Simulation summary

[r2SCAN ΔSCF] Mo(110)/a-SiO2/Mo(110) stack with 1.8 extra O atoms per nm², Si atom (bonded to 2 O at 1.64 to 1.65 Å and 4 Mo at 2.55 to 2.98 Å; 2.0 Å into the amorphous SiO2 from the electrode's outer plane) in a stack (remark: atoms' shifts narrowly missed their lab check; one small model of the interface; the stack has a lower, rebuilt form; the oxide's binding energies are probably too high): Si 2p CEBE (zero at E_F, scale calibrated to one measured line) = 100.61 eV
[PBEsol ΔSCF on HSE06 geometries] nitrided SiO2 on Si0.75Ge0.25(110) strained to Si, mean line of the regular Si atoms inside the amorphous SiO2 in a stack (remark: one small model of the interface; includes this model's interface dipole): Si 2p core-level binding energy with respect to the valence band maximum of Si0.75Ge0.25, calibrated against one experimental line = 103.46 eV